## gallium(III) arsenide, O_As-Hᵢ complex, charge +2, Cs symmetry, local vibrational mode: the 3rd highest of 5, a bend or wag of H across its bond to O
RPBE at r2SCAN's lattice results
ω_harm (64-site cell, 1 k-point): 552 cm^-1

## elementary step SiH₃CH₃* → SiH₂CH₃* + H* on the Si termination of TaSi₂(10-12) at 9.2 nm⁻² Cl precoverage, in-plane cell area 1.53 nm²
rev-vdW-DF2 results
remark: this method missed its lab check on clean surfaces' barriers; the surface itself rearranges; the layer has a lower arrangement that the search missed; the layer rearranges into a higher form than its reference, and a lower one may exist; may include a further rebuilding of the surface; the layer is metastable
E_TS − E_IS, with the adsorbed reactant as initial state: 1.01 eV

## Ge–O bond cleavage in Ge(OH)₃-OSiH₃ (a cluster model of SiGe oxide) by H₃PO₄ in aqueous solution, 1 additional explicit water molecule(s), etchant 1 mol/L, associative pathway
PBE0-D3(BJ)/SMD//B3LYP-D4 results
remark: this method missed its lab check
G_rel of the reactant complex (RC) at 25 °C, with the infinitely separated reactants set to zero: 9.3 kJ mol⁻¹
Gibbs energy of activation Δ‡G for TS1 measured from the isolated reactants (formation of the Ge-O bond, 25 °C): 20.9 kJ mol⁻¹
relative free energy ΔG of the adduct IM1 at 25 °C (separated reactants taken as zero): 12.5 kJ mol⁻¹
ΔG(separated reactants → TS2) at 25 °C (H transfer): 37.7 kJ mol⁻¹
G(INT2, adduct) − G(separated reactants) at 25 °C: 32.8 kJ mol⁻¹
Gibbs free energy change from the isolated reactants to transition state 3 (germanium–oxygen bond scission) at 25 °C: 36.2 kJ mol⁻¹

## aqueous oxidation of the Si-H bond of SiH(GeH₃)₂-H (a SiGe cluster model) by H₂O₂ with NH₃, stepwise oxidation mechanism, with 3 additional explicit waters, etchant as a preformed complex at 1 M
LC-ωPBE-D3(BJ)/SMD//B3LYP-D4 results
remark: this method missed its lab check
activation free energy at 25 °C (largest rise from the reactants or any earlier minimum): 138.8 kJ mol⁻¹
log10(k_Eyring/s⁻¹) per bond at 25 °C with 1 mol/L pre-associated etchant: -11.5

## the reaction CH3OH* → CH3* + OH* on Ru(10-15) precovered with 1.8 (Cp) per nm², 1.69 nm² cell
harmonic transition-state theory on rev-vdW-DF2 results
remark: this method missed its lab check on clean surfaces' barriers
log10 k_f(200 °C) in s⁻¹: -2.1
log10 k_f(300 °C) in s⁻¹: 0.4
log10 k_f(400 °C) in s⁻¹: 2.2
log10 of the backward rate constant in site⁻¹ s⁻¹ at 300 °C and unit coverages: -15.1
log10 of the reactive sticking coefficient at 300 °C, neglecting site blocking by the layer: -8.9

## a single Pt adatom at an A step (with a square microfacet) of Au(111)
RPBE results
remark: the same calculation in r2SCAN+rVV10 missed its lab check on metal adatoms
adsorption energy of the adatom attached to the step from the lower terrace, free-atom reference (negative = bound): -4.005 eV

## SiH₃Cl adsorbed on a silicon-terminated Mo₃Si(110) slab precovered with 17.7 fluorine atoms per nm², in-plane cell area 1.35 nm²
optB88-vdW//rev-vdW-DF2 results
remark: the same calculation in rev-vdW-DF2 missed its lab check on clean surfaces; the surface itself rearranges; it binds differently on the clean surface
weakening of adsorption relative to the clean surface (positive if weaker): 1.06 eV

## an O vacancy near the interface of orthorhombic HfO2(100) on amorphous Al2O3, 5.9 Å into the orthorhombic HfO2 from interface 1, at a site bonded to 3 Hf
HSE06 results
remark: one site in one model; a metastable level; this method missed its lab check
Fermi level above the amorphous Al₂O₃ VBM at which charge states 0 and -1 have equal formation energy: 5.04 eV
E_C − E_t (0/-1, a-Al₂O₃): 0.40 eV
ε(-1/-2) above the valence band of orthorhombic-phase HfO₂: 5.14 eV
(-1/-2) transition level below the conduction band minimum of orthorhombic HfO₂: 0.90 eV
Fermi level above the amorphous Al₂O₃ VBM at which charge states -1 and -2 have equal formation energy: 4.87 eV
E_C − E_t (-1/-2, a-Al₂O₃): 0.57 eV